Relaxed structures from a DFT study of a regular La-O bond near the interface of amorphous La2O3 on amorphous HfO2

They can include metastable forms and reference structures, such as a clean host or a free molecule. Learned potentials proposed many of the starting structures, and made any amorphous part.

A reaction's end (H2Hf40La36O134), relaxed in r2SCAN:
212
Lattice="11 0 0 0 11 0 0 0 24.8596" pbc="T T T"
La 1.998 9.127 0.121
O 4.378 6.151 0.253
Hf 9.68 7.077 0.347
O 8.265 2.143 0.368
La 1.206 4.641 0.353
O 0.591 7.341 0.859
La 7.601 10.515 0.942
O 0.717 10.771 0.892
La 4.35 1.934 1.084
O 0.314 2.956 1.507
La 7.576 4.353 1.466
O 8.861 8.456 1.461
O 5.884 8.569 1.577
O 9.56 5.537 1.659
O 2.902 8.495 2.097
O 5.996 0.605 2.253
O 3.602 3.819 2.303
La 4.001 5.995 2.799
La 0.733 0.788 2.973
O 6.343 5.718 3.015
O 3.233 0.838 3.071
La 0.755 7.996 3.333
La 4.54 9.797 3.254
O 9.45 0.128 3.355
La 7.65 7.719 3.454
O 8.161 3.503 3.558
La 10.586 4.273 3.701
O 1.551 5.907 3.795
La 7.559 1.25 3.999
O 0.954 2.579 4.545
La 3.438 2.76 4.505
O 9.71 7.849 4.472
O 6.567 9.435 4.501
O 1.091 10.041 4.5
O 4.239 4.933 4.999
O 3.811 8.3 5.092
O 5.737 2.267 5.246
La 6.564 4.533 5.32
La 9.863 10.095 5.714
O 7.307 6.691 5.807
O 10.059 4.402 5.894
O 8.456 0.913 6.159
La 2.565 6.409 6.256
La 2.653 10.432 6.3
O 0.671 7.729 6.508
La 9.596 6.593 6.617
La 5.638 8.243 6.636
O 2.824 1.974 6.716
La 0.523 2.63 6.923
O 5.052 10.483 7.164
O 0.536 10.911 7.222
La 6.527 1.272 7.402
O 1.696 4.601 7.663
O 9.093 8.846 7.676
O 6.528 3.655 7.806
O 4.394 5.998 7.76
O 3.043 8.74 7.977
La 3.945 3.588 8.199
La 0.641 8.845 8.576
O 9.64 6.023 8.929
O 5.883 8.246 9.154
O 4.636 1.597 9.312
O 0.585 2.415 9.363
O 7.538 0.344 9.53
La 7.755 4.808 9.546
La 4.358 10.118 9.519
La 8.051 8.997 9.707
La 0.569 4.955 9.898
La 3.952 6.747 9.868
O 1.655 7.108 10.029
O 1.99 10.442 10.045
La 9.884 0.982 10.221
O 2.934 4.149 10.368
O 10.226 9.57 10.473
O 9.163 3.361 10.556
La 2.29 1.545 10.734
O 5.97 4.088 11.123
La 6.345 1.747 11.2
O 3.846 8.572 11.542
O 4.389 0.439 11.696
O 7.874 6.028 11.682
La 1.324 8.851 11.798
O 8.53 1.19 12.17
O 4.55 5.983 12.238
O 0.233 1.394 12.312
O 7.66 9.607 12.35
O 10.822 7.093 12.412
O 0.898 4.652 12.471
La 3.154 4.198 12.723
Hf 6.449 5.179 12.787
H 2.975 1.952 12.867
La 9.715 3.26 12.92
La 8.716 7.722 13.059
Hf 4.287 7.731 13.29
O 2.058 10.635 13.323
O 7.305 3.375 13.358
Hf 4.011 0.337 13.633
O 6.169 0.888 13.567
O 2.305 7.365 13.554
Hf 8.119 0.006 13.655
O 6.284 7.246 13.665
Hf 0.736 6.157 13.899
O 9.974 9.904 14.122
Hf 0.471 0.539 14.186
O 5.207 4.389 14.411
O 4.468 9.485 14.377
O 9.687 1.542 14.609
O 7.911 5.826 14.772
O 4.211 1.903 14.917
H 2.348 2.217 14.858
Hf 6.32 2.485 14.906
O 10.675 4.539 14.89
O 1.379 2.292 14.98
O 2.356 5.046 14.977
O 10.322 7.245 15.038
O 4.495 7.086 15.448
O 7.716 8.994 15.413
O 7.549 0.776 15.68
Hf 6.608 7.159 15.725
O 2.735 10.88 15.986
O 8.105 3.368 16.067
Hf 4.161 4.946 16.072
Hf 9.306 5.377 16.141
Hf 9.757 8.906 16.077
O 10.996 10.954 16.245
Hf 1.166 3.965 16.439
Hf 4.003 9.179 16.361
O 5.178 0.024 16.525
Hf 9.327 1.41 16.696
O 5.51 2.953 16.801
O 3.058 3.41 16.839
O 0.327 5.794 17.012
O 8.627 7.16 17.02
Hf 3.807 1.497 17.111
O 2.277 8.416 17.116
Hf 6.884 10.263 17.067
O 10.671 2.865 17.235
O 5.923 5.568 17.171
O 5.798 8.473 17.189
O 8.886 10.37 17.459
O 3.265 6.052 17.587
Hf 1.488 10.353 17.572
O 10.932 8.781 17.761
Hf 7.103 3.61 17.867
O 1.891 1.356 18.07
O 8.744 4.845 18.069
O 7.896 1.766 18.196
Hf 1.39 6.908 18.272
O 3.522 10.257 18.302
O 1.441 4.285 18.817
Hf 4.796 6.244 18.904
O 6.282 10.298 19.008
O 10.096 0.957 19.127
O 4.644 1.676 19.121
Hf 0.556 2.487 19.22
Hf 8.87 6.47 19.209
O 8.469 8.459 19.225
Hf 9.862 9.928 19.367
O 6.824 6.486 19.595
O 0.944 10.239 19.588
O 10.832 6.966 19.689
O 4.448 4.546 19.772
O 7.041 3.388 19.869
Hf 4.494 10.784 19.946
O 2.63 6.643 20.002
O 4.76 7.894 20.075
Hf 6.672 8.578 20.147
O 9.922 3.22 20.324
Hf 8.42 1.798 20.366
Hf 2.408 4.639 20.701
Hf 5.259 2.824 20.775
O 8.487 10.692 20.803
O 1.701 2.564 20.864
O 3.165 9.639 21.171
O 9.054 5.809 21.279
O 10.35 9.08 21.287
O 0.631 5.135 21.415
O 5.736 9.905 21.413
Hf 1.237 9.908 21.512
O 6.696 1.641 21.634
O 4.131 1.047 21.654
Hf 3.626 7.629 21.844
O 7.558 7.895 21.79
Hf 10.838 6.97 21.933
O 3.705 3.501 21.959
Hf 10.114 3.987 22.274
O 6.114 4.215 22.286
O 9.077 2.14 22.425
O 1.547 8.082 22.449
O 2.996 5.814 22.477
Hf 7.36 5.908 22.514
Hf 8.556 9.511 22.559
O 1.084 0.42 22.696
O 5.384 6.663 22.685
Hf 2.48 2.004 22.801
Hf 4.994 10.686 23.122
O 0.637 3.087 23.373
O 8.403 4.359 23.427
O 9.673 7.993 23.36
Hf 7.25 2.534 23.502
Hf 4.492 4.757 23.57
O 10.659 5.693 23.628
O 4.116 8.789 23.64
O 6.703 9.396 23.837
O 9.091 10.663 23.998
O 3.363 0.553 24.119
O 6.059 0.951 24.2
O 3.076 3.37 24.326
O 7.408 6.579 24.468
La 10.476 1.384 24.578
O 5.843 3.621 24.749
Hf 5.688 7.719 24.659

A reaction's end (H2Hf40La36O134), relaxed in r2SCAN:
212
Lattice="11 0 0 0 11 0 0 0 24.8596" pbc="T T T"
La 1.96 9.181 0.089
La 1.221 4.731 0.278
O 4.416 6.15 0.314
O 8.267 2.16 0.359
Hf 9.664 7.122 0.353
O 0.584 7.36 0.868
La 7.602 10.552 0.902
O 0.699 10.842 0.878
La 4.379 1.939 1.102
O 8.865 8.537 1.441
O 0.327 3.052 1.494
La 7.579 4.34 1.465
O 5.902 8.55 1.597
O 9.487 5.639 1.732
O 2.893 8.585 2.047
O 6.018 0.593 2.261
O 3.829 3.784 2.414
La 4.083 6.005 2.883
La 0.788 0.799 2.972
O 3.271 0.844 3.122
O 6.412 5.697 3.072
La 4.572 9.781 3.231
La 0.832 7.972 3.339
O 9.537 0.148 3.441
La 7.719 7.713 3.415
O 8.173 3.423 3.521
La 10.614 4.28 3.642
O 1.621 5.867 3.754
La 7.581 1.173 4.034
O 1.008 2.603 4.529
La 3.501 2.764 4.542
O 9.764 7.848 4.45
O 6.646 9.443 4.496
O 1.181 10.033 4.485
O 3.952 8.099 4.919
O 4.329 4.891 5.117
O 5.795 2.232 5.309
La 6.706 4.472 5.275
La 9.936 10.077 5.701
O 9.966 4.377 5.827
O 7.369 6.651 5.793
O 8.543 0.919 6.213
La 2.625 6.426 6.289
La 2.704 10.499 6.258
O 0.708 7.709 6.454
La 5.716 8.184 6.543
La 9.64 6.578 6.605
O 2.844 1.943 6.819
La 0.473 2.667 6.868
O 5.149 10.423 7.127
O 0.641 10.875 7.202
La 6.62 1.211 7.452
O 1.664 4.6 7.578
O 9.119 8.816 7.614
O 3.135 8.689 7.802
O 6.556 3.593 7.909
O 4.379 5.918 7.858
La 4.06 3.638 8.081
La 0.725 8.812 8.531
O 9.627 6.083 8.954
O 5.981 8.083 9.108
O 0.452 2.401 9.248
O 4.646 1.403 9.401
La 4.485 9.893 9.383
O 7.47 0.201 9.54
La 7.754 4.845 9.6
La 8.143 8.877 9.673
La 0.586 4.951 9.888
La 3.954 6.588 10.009
O 1.709 7.091 9.986
O 2.19 10.307 9.95
La 9.744 0.964 10.212
La 2.383 1.53 10.181
O 2.962 4.1 10.246
O 10.298 9.624 10.321
O 9.196 3.418 10.596
O 5.899 4.125 11.123
La 6.139 1.796 11.289
O 3.948 8.591 11.557
H 1.196 2.914 11.74
O 7.862 5.938 11.787
La 1.315 8.992 11.777
H 0.905 2.22 12.004
O 8.317 1.238 12.142
O 3.797 1.558 12.231
O 10.972 1.008 12.257
O 7.675 9.579 12.331
O 1.015 4.9 12.381
O 4.384 5.898 12.368
O 10.794 7.284 12.409
La 3.103 3.886 12.76
Hf 6.339 5.172 12.842
La 9.551 3.247 12.918
La 8.653 7.699 13.135
Hf 4.225 7.728 13.332
O 7.182 3.333 13.367
O 2.024 10.641 13.375
Hf 8.043 0.012 13.639
O 6.015 0.795 13.587
O 2.231 7.594 13.622
O 6.214 7.204 13.682
Hf 0.753 6.278 13.823
Hf 3.857 0.375 13.94
Hf 0.395 0.527 14.206
O 9.823 9.886 14.205
O 4.436 9.466 14.434
O 1.263 2.327 14.503
O 5.193 4.376 14.482
O 9.557 1.521 14.575
O 10.568 4.617 14.679
O 2.374 5.054 14.863
O 7.863 5.835 14.854
O 4.146 1.999 15.015
Hf 6.253 2.462 14.96
O 10.271 7.256 15.067
O 4.43 7.065 15.485
O 7.607 8.953 15.472
O 7.463 0.773 15.677
Hf 6.523 7.123 15.764
Hf 1.084 3.726 15.902
O 2.697 10.899 15.949
O 8.032 3.324 16.071
Hf 4.083 4.897 16.112
Hf 9.678 8.926 16.109
Hf 9.37 5.455 16.15
O 10.961 0.033 16.254
Hf 3.923 9.11 16.412
O 5.097 0.045 16.513
Hf 9.252 1.449 16.704
O 2.853 3.42 16.829
O 5.406 3.023 16.861
O 0.386 5.66 16.881
Hf 6.798 10.258 17.045
O 10.679 2.914 17.133
O 8.659 7.189 17.079
Hf 3.735 1.533 17.16
O 5.903 5.572 17.204
O 2.201 8.369 17.172
O 5.714 8.447 17.246
O 8.791 10.432 17.455
O 3.312 6.033 17.637
Hf 1.433 10.338 17.584
O 10.833 8.925 17.772
Hf 7.069 3.68 17.862
O 8.739 4.875 18.049
O 1.847 1.369 18.074
O 7.846 1.822 18.21
Hf 1.4 6.603 18.298
O 3.47 10.271 18.297
O 1.409 4.516 19.007
Hf 4.805 6.262 18.965
O 6.239 10.315 19.001
O 10.086 1.064 19.063
O 4.596 1.688 19.138
Hf 0.571 2.64 19.148
Hf 8.862 6.511 19.199
O 8.465 8.502 19.253
Hf 9.83 10.02 19.339
O 6.822 6.511 19.628
O 0.906 10.327 19.594
O 10.833 6.937 19.657
O 4.437 4.561 19.829
O 7.017 3.445 19.867
Hf 4.46 10.791 19.949
O 2.695 6.644 20.094
O 4.761 7.939 20.105
Hf 6.664 8.616 20.158
Hf 8.423 1.869 20.336
O 9.933 3.296 20.305
O 1.709 2.61 20.833
Hf 5.245 2.843 20.782
Hf 2.414 4.677 20.827
O 8.488 10.773 20.796
O 3.149 9.654 21.191
O 9.044 5.849 21.295
O 10.326 9.104 21.253
O 5.741 9.958 21.416
O 0.629 5.208 21.506
Hf 1.212 9.94 21.493
O 6.7 1.683 21.622
O 4.115 1.061 21.661
O 7.545 7.937 21.813
Hf 10.8 7.021 21.936
Hf 3.594 7.636 21.86
O 3.72 3.507 22.024
Hf 10.095 4.035 22.269
O 6.113 4.233 22.306
O 9.08 2.194 22.407
O 1.521 8.109 22.439
Hf 7.345 5.938 22.516
Hf 8.556 9.564 22.536
O 2.965 5.836 22.612
O 1.071 0.444 22.693
O 5.363 6.671 22.7
Hf 2.476 2.011 22.813
Hf 4.98 10.698 23.128
O 0.644 3.134 23.352
O 8.388 4.386 23.437
O 9.689 8.079 23.379
Hf 7.249 2.559 23.48
Hf 4.506 4.764 23.62
O 10.596 5.744 23.664
O 4.102 8.806 23.661
O 6.686 9.427 23.847
O 9.076 10.738 23.959
O 3.347 0.566 24.125
O 6.048 0.979 24.189
O 3.073 3.381 24.378
O 7.411 6.619 24.462
La 10.473 1.449 24.574
Hf 5.676 7.736 24.666
O 5.851 3.623 24.764

A reaction's end (H2Hf40La36O134), relaxed in r2SCAN:
212
Lattice="11 0 0 0 11 0 0 0 24.8596" pbc="T T T"
La 1.959 9.182 0.089
La 1.22 4.731 0.276
O 4.415 6.15 0.315
O 8.266 2.16 0.359
Hf 9.663 7.122 0.353
O 0.584 7.361 0.867
La 7.601 10.551 0.902
O 0.699 10.842 0.879
La 4.379 1.939 1.102
O 8.865 8.537 1.442
O 0.328 3.052 1.494
La 7.579 4.34 1.465
O 5.902 8.55 1.598
O 9.488 5.639 1.731
O 2.893 8.587 2.047
O 6.019 0.593 2.261
O 3.833 3.784 2.416
La 4.084 6.005 2.884
La 0.79 0.799 2.973
O 3.271 0.844 3.123
O 6.413 5.698 3.073
La 4.572 9.781 3.231
La 0.832 7.974 3.338
O 9.539 0.148 3.444
La 7.72 7.713 3.417
O 8.174 3.423 3.521
La 10.615 4.281 3.641
O 1.622 5.869 3.754
La 7.581 1.172 4.034
O 1.01 2.604 4.529
La 3.502 2.764 4.543
O 9.765 7.849 4.451
O 6.647 9.444 4.496
O 1.183 10.033 4.487
O 3.953 8.099 4.92
O 4.33 4.891 5.12
O 5.796 2.232 5.31
La 6.709 4.472 5.276
La 9.937 10.078 5.702
O 9.967 4.378 5.826
O 7.37 6.651 5.795
O 8.543 0.919 6.214
La 2.624 6.428 6.288
La 2.704 10.5 6.259
O 0.708 7.711 6.456
La 5.716 8.183 6.545
La 9.641 6.578 6.606
O 2.845 1.944 6.822
La 0.473 2.669 6.867
O 5.15 10.422 7.128
O 0.642 10.877 7.204
La 6.62 1.212 7.452
O 1.665 4.602 7.576
O 9.122 8.817 7.617
O 3.135 8.691 7.804
O 6.558 3.596 7.904
O 4.38 5.922 7.857
La 4.063 3.642 8.078
La 0.726 8.813 8.533
O 9.629 6.081 8.955
O 5.982 8.084 9.11
O 0.451 2.405 9.247
O 4.652 1.405 9.398
La 4.486 9.894 9.385
O 7.472 0.202 9.54
La 7.754 4.846 9.599
La 8.144 8.879 9.675
La 0.587 4.95 9.89
La 3.953 6.588 10.01
O 1.709 7.092 9.986
O 2.191 10.31 9.952
La 9.745 0.966 10.21
La 2.387 1.533 10.172
O 2.964 4.104 10.244
O 10.299 9.627 10.323
O 9.191 3.415 10.595
O 5.899 4.125 11.121
La 6.141 1.796 11.289
O 3.948 8.591 11.558
H 1.208 2.895 11.742
O 7.863 5.936 11.788
La 1.316 8.993 11.777
H 0.901 2.2 12.003
O 8.318 1.236 12.143
O 3.798 1.556 12.227
O 10.972 1.017 12.259
O 7.675 9.577 12.331
O 1.012 4.897 12.382
O 4.383 5.898 12.368
O 10.793 7.283 12.409
La 3.101 3.884 12.759
Hf 6.338 5.17 12.841
La 9.551 3.248 12.918
La 8.652 7.698 13.135
Hf 4.224 7.727 13.332
O 7.181 3.332 13.366
O 2.022 10.642 13.374
Hf 8.043 0.011 13.639
O 6.015 0.794 13.586
O 2.231 7.593 13.621
O 6.214 7.203 13.682
Hf 0.752 6.277 13.823
Hf 3.857 0.375 13.936
Hf 0.395 0.529 14.21
O 9.823 9.886 14.205
O 4.434 9.466 14.432
O 1.264 2.327 14.506
O 5.193 4.376 14.481
O 9.558 1.522 14.576
O 10.567 4.617 14.679
O 2.373 5.054 14.862
O 7.863 5.835 14.855
O 4.145 1.998 15.013
Hf 6.252 2.461 14.959
O 10.271 7.256 15.067
O 4.43 7.065 15.484
O 7.607 8.953 15.471
O 7.463 0.772 15.676
Hf 6.522 7.123 15.764
Hf 1.083 3.727 15.904
O 2.696 10.898 15.949
O 8.031 3.323 16.07
Hf 4.083 4.897 16.111
Hf 9.678 8.926 16.108
Hf 9.37 5.455 16.151
O 10.96 0.034 16.255
Hf 3.922 9.111 16.411
O 5.096 0.045 16.512
Hf 9.251 1.45 16.705
O 2.853 3.42 16.828
O 5.406 3.022 16.86
O 0.385 5.66 16.881
Hf 6.798 10.258 17.044
O 10.678 2.914 17.134
O 8.66 7.189 17.079
Hf 3.735 1.533 17.159
O 5.902 5.572 17.203
O 2.2 8.369 17.172
O 5.713 8.447 17.245
O 8.79 10.431 17.455
O 3.311 6.033 17.637
Hf 1.433 10.338 17.584
O 10.833 8.925 17.772
Hf 7.067 3.68 17.861
O 8.738 4.875 18.049
O 1.847 1.369 18.073
O 7.844 1.821 18.21
Hf 1.4 6.604 18.298
O 3.47 10.271 18.297
O 1.409 4.515 19.007
Hf 4.804 6.262 18.965
O 6.239 10.315 19
O 10.085 1.064 19.062
O 4.596 1.688 19.137
Hf 0.57 2.64 19.148
Hf 8.861 6.511 19.199
O 8.464 8.501 19.254
Hf 9.829 10.02 19.339
O 6.821 6.512 19.627
O 0.905 10.328 19.595
O 10.833 6.937 19.657
O 4.436 4.561 19.829
O 7.016 3.445 19.867
Hf 4.46 10.791 19.949
O 2.694 6.643 20.094
O 4.76 7.938 20.105
Hf 6.663 8.616 20.158
Hf 8.422 1.869 20.336
O 9.932 3.296 20.305
O 1.708 2.61 20.833
Hf 5.244 2.843 20.782
Hf 2.413 4.676 20.827
O 8.487 10.773 20.796
O 3.148 9.654 21.19
O 9.043 5.848 21.295
O 10.325 9.104 21.253
O 5.74 9.958 21.416
O 0.629 5.208 21.506
Hf 1.212 9.94 21.493
O 6.699 1.683 21.622
O 4.115 1.061 21.661
O 7.544 7.936 21.813
Hf 10.799 7.021 21.935
Hf 3.593 7.636 21.861
O 3.72 3.507 22.024
Hf 10.094 4.035 22.269
O 6.113 4.233 22.306
O 9.079 2.194 22.407
O 1.52 8.109 22.439
Hf 7.344 5.938 22.516
Hf 8.556 9.563 22.536
O 2.964 5.836 22.612
O 1.071 0.443 22.694
O 5.363 6.671 22.7
Hf 2.476 2.011 22.813
Hf 4.98 10.698 23.128
O 0.644 3.134 23.352
O 8.388 4.386 23.437
O 9.688 8.078 23.378
Hf 7.248 2.559 23.48
Hf 4.506 4.764 23.62
O 10.596 5.744 23.664
O 4.101 8.806 23.661
O 6.685 9.427 23.847
O 9.076 10.738 23.959
O 3.347 0.566 24.125
O 6.048 0.979 24.189
O 3.073 3.381 24.378
O 7.411 6.619 24.463
La 10.472 1.449 24.574
Hf 5.675 7.736 24.667
O 5.851 3.623 24.764

A reaction's end (H2Hf40La36O134), relaxed in r2SCAN:
212
Lattice="11 0 0 0 11 0 0 0 24.8596" pbc="T T T"
La 1.972 9.148 0.108
La 1.208 4.697 0.327
O 4.398 6.158 0.293
O 8.266 2.153 0.361
Hf 9.665 7.1 0.353
O 0.581 7.348 0.869
La 7.608 10.538 0.924
O 0.709 10.814 0.866
La 4.366 1.932 1.1
O 8.854 8.503 1.442
O 0.317 3.007 1.496
La 7.571 4.339 1.47
O 5.897 8.561 1.59
O 9.51 5.593 1.701
O 2.9 8.538 2.06
O 6.007 0.593 2.258
O 3.761 3.786 2.372
La 4.052 5.996 2.863
La 0.757 0.775 2.964
O 3.251 0.828 3.098
O 6.388 5.697 3.051
La 4.557 9.777 3.237
O 9.485 0.129 3.384
La 7.69 7.704 3.422
La 0.815 7.946 3.353
O 8.152 3.438 3.533
La 10.594 4.255 3.667
O 1.595 5.835 3.742
La 7.562 1.188 4.027
O 9.741 7.817 4.441
O 0.978 2.571 4.514
La 3.468 2.75 4.528
O 6.624 9.437 4.498
O 1.136 10.012 4.469
O 3.908 8.127 4.946
O 4.299 4.897 5.064
O 5.774 2.24 5.301
La 6.648 4.478 5.288
La 9.892 10.052 5.694
O 9.976 4.351 5.85
O 7.34 6.645 5.788
O 8.522 0.907 6.193
La 2.622 6.383 6.291
La 2.66 10.451 6.253
O 0.697 7.673 6.441
La 9.622 6.553 6.595
La 5.696 8.2 6.554
O 2.828 1.896 6.738
La 0.477 2.599 6.876
O 5.102 10.438 7.123
O 0.589 10.823 7.178
La 6.61 1.21 7.444
O 1.684 4.538 7.586
O 9.052 8.796 7.594
O 4.375 5.871 7.844
O 3.107 8.651 7.83
O 6.557 3.555 7.941
La 3.994 3.562 8.14
La 0.69 8.754 8.539
O 9.658 6.103 8.936
O 5.934 8.138 9.075
O 0.475 2.312 9.23
O 4.575 1.418 9.448
La 4.413 9.952 9.372
O 7.487 0.237 9.543
La 7.798 4.85 9.587
La 8.103 8.846 9.658
La 0.595 4.872 9.905
La 3.949 6.629 9.957
O 1.691 7.096 10.024
O 2.115 10.291 9.953
La 9.761 0.91 10.228
O 2.988 4.176 10.25
O 10.251 9.588 10.311
La 2.27 1.495 10.453
O 9.343 3.539 10.599
O 5.973 4.13 11.128
La 6.164 1.826 11.259
O 7.753 6.164 11.65
O 3.939 8.641 11.567
H 1.187 2.91 11.779
La 1.322 8.994 11.782
O 8.379 1.347 12.135
O 10.992 0.851 12.31
O 3.918 1.609 12.271
O 4.423 5.938 12.336
O 0.977 5.024 12.447
O 7.718 9.691 12.355
O 10.802 7.372 12.496
La 3.06 3.974 12.682
La 9.909 3.213 12.849
Hf 6.402 5.22 12.809
La 8.652 7.776 13.117
Hf 4.238 7.744 13.314
O 2.14 10.736 13.35
O 7.333 3.453 13.387
Hf 8.131 0.121 13.63
O 6.106 0.895 13.615
O 6.223 7.26 13.693
O 2.251 7.647 13.682
Hf 3.989 0.382 13.926
Hf 0.762 6.339 13.907
Hf 0.425 0.423 14.222
O 9.888 9.895 14.256
O 5.213 4.376 14.438
O 4.509 9.463 14.437
O 9.7 1.565 14.605
O 1.345 2.342 14.727
H 2.322 2.207 14.822
O 10.627 4.601 14.782
O 7.849 5.871 14.806
Hf 6.353 2.585 14.913
O 2.373 5.089 14.921
O 4.013 2.017 15.01
O 10.232 7.249 15.093
O 4.443 7.073 15.492
O 7.623 8.992 15.483
O 7.549 0.82 15.672
Hf 6.534 7.172 15.759
O 2.681 10.857 15.949
O 8.052 3.396 16.065
Hf 4.124 4.921 16.084
Hf 9.288 5.423 16.116
Hf 1.097 3.959 16.208
Hf 9.666 8.897 16.151
O 10.972 0.032 16.311
O 5.113 0.086 16.44
Hf 3.941 9.13 16.394
Hf 9.313 1.433 16.719
O 5.45 3.019 16.81
O 2.924 3.441 16.863
O 0.342 5.755 16.945
Hf 6.816 10.312 17.027
O 8.603 7.174 17.07
Hf 3.762 1.539 17.169
O 10.677 2.92 17.193
O 5.907 5.584 17.192
O 2.237 8.383 17.219
O 5.727 8.496 17.234
O 8.807 10.416 17.482
O 3.289 6.032 17.624
Hf 1.454 10.351 17.602
O 10.865 8.869 17.791
Hf 7.073 3.668 17.879
O 1.867 1.377 18.082
O 8.738 4.866 18.054
O 7.87 1.824 18.201
Hf 1.409 6.739 18.327
O 3.511 10.315 18.279
O 1.403 4.464 18.942
Hf 4.8 6.261 18.939
O 6.254 10.335 18.987
O 10.091 1.04 19.087
O 4.634 1.71 19.13
Hf 0.564 2.602 19.192
Hf 8.863 6.492 19.208
O 8.48 8.486 19.256
Hf 9.841 9.998 19.363
O 6.822 6.51 19.605
O 0.92 10.313 19.606
O 10.834 6.95 19.688
O 4.441 4.566 19.814
O 7.031 3.44 19.879
Hf 4.48 10.809 19.951
O 2.668 6.657 20.066
O 4.762 7.927 20.092
Hf 6.668 8.615 20.136
O 9.928 3.28 20.32
Hf 8.422 1.854 20.353
O 1.713 2.606 20.849
Hf 5.254 2.854 20.795
Hf 2.412 4.672 20.789
O 8.485 10.753 20.8
O 3.158 9.659 21.175
O 9.044 5.84 21.294
O 10.337 9.107 21.275
O 5.744 9.951 21.405
O 0.631 5.186 21.482
Hf 1.225 9.936 21.511
O 6.7 1.675 21.628
O 4.125 1.07 21.654
O 7.535 7.928 21.793
Hf 10.812 7.008 21.941
Hf 3.613 7.643 21.858
O 3.714 3.514 22.009
Hf 10.101 4.026 22.283
O 6.111 4.237 22.301
O 9.079 2.18 22.415
O 1.533 8.106 22.448
Hf 7.347 5.936 22.518
Hf 8.546 9.545 22.546
O 2.981 5.838 22.558
O 1.075 0.45 22.692
O 5.37 6.676 22.697
Hf 2.477 2.019 22.817
Hf 4.988 10.7 23.123
O 0.641 3.122 23.365
O 8.39 4.382 23.438
O 9.665 8.04 23.369
Hf 7.25 2.553 23.494
Hf 4.498 4.768 23.612
O 4.106 8.807 23.649
O 10.619 5.728 23.656
O 6.69 9.419 23.84
O 9.08 10.71 23.971
O 3.356 0.569 24.114
O 6.054 0.97 24.192
O 3.07 3.386 24.365
O 7.403 6.607 24.467
La 10.474 1.424 24.573
Hf 5.678 7.735 24.666
O 5.846 3.623 24.756
